HSE06 hybrid DFT run on C16H18N2Zn (space group P-1) finished: calculated Eg = 2.59 eV